Calculations on orthorhombic Sn3PdSr2 [No. 69] with SevenNet-0 (machine-learned potential) yield a formation energy of -0.67 eV atom⁻¹.
Calculations on tetragonal Ga5YLa4 [No. 123] with HSE06 (remark: doubtful: it includes the strain energy of another functional's geometry) yield a formation energy of -0.65 eV atom⁻¹.